formula	space group	functional	cell volume per atom [A^3/atom]
hexagonal hafnium tantalum beryllium boride (HfTaBe2B2)	P6_3/mmc, hexagonal	r2SCAN	10.5
orthorhombic sodium lithium aluminum fluoride (NaLi2AlF6)	Pna2_1, orthorhombic	PBE0	10.7